First-principles data

Crystal	Space group	Functional	Result
ZnFe₂TcO₆	R3, #146	r2SCAN	volume 10.4 Å³ per atom
MnAsO₂(OH)	Cc, #9	HSE06	mean altermagnetic splitting in HSE06 0.058 eV
RaBa2(O2)3	I4/mmm	r2SCAN	density 6.43 g/cm³; energy above competing phases 6 meV/atom; cohesive energy 4.55 eV/atom
ordered CsBa₀.₅Sr₀.₅I₃	P2₁/c, #14	HSE06	computed least direct gap 5.10 eV